| Compound | Symmetry | System | observed | Functional | Remark | Result |
|---|---|---|---|---|---|---|
| SnSi3 | P1 | neutral Sn vacancy (site 2 of 2), 32-atom cell | - | r2SCAN meta-GGA | - | theoretical gap between the highest occupied and lowest unoccupied levels 0.000 eV |
| cesium chromium triiodide | Pbcn, No. 60 | - | CsCrI3 (β, Pbcn): ordered moment = 3.16 μB (for Cr, 1.2 K, neutron diffraction) | HSE06 hybrid DFT | - | theoretical gap between the highest occupied and lowest unoccupied levels 1.512 eV; largest atomic spin magnetic moment 3.813 μ_B |
| S2SeY2 | Immm, No. 71 | P substituting for S, substituted fraction x = 1/14 | - | HISS | - | theoretical gap between the highest occupied and lowest unoccupied levels 1.575 eV; total magnetic moment per cell 1 μ_B; largest atomic spin magnetic moment 0.579 μ_B |
| As2B4PSb | R3m, No. 160 | C substituting for B (next to 4 As), substituted fraction x = 1/16 | - | PBEsol+D3 | - | theoretical gap between the highest occupied and lowest unoccupied levels 0.000 eV |
| PSbSnZn | I212121, No. 24 | O substituting for P, substituted fraction x = 1/8 | - | HSE06 hybrid DFT | - | theoretical gap between the highest occupied and lowest unoccupied levels 0.000 eV |
| copper metasilicate | Pmma, No. 51 | - | - | DD-r2SCANH | not the ground state | theoretical gap between the highest occupied and lowest unoccupied levels 5.493 eV; largest atomic spin magnetic moment 0.810 μ_B |
| NNbO3Zr | P21, No. 4 | In substituting for Zr, substituted fraction x = 1/4 | - | r2SCAN+D3(BJ)-ATM | - | theoretical gap between the highest occupied and lowest unoccupied levels 1.099 eV |
| N5S5Cl | C2/c | C substituting for N (site 1 of 3), 1 in 20 | - | HSE06+D3(BJ) | - | theoretical gap between the highest occupied and lowest unoccupied levels 0.994 eV; total magnetic moment per cell 1 μ_B; largest atomic spin magnetic moment 0.215 μ_B |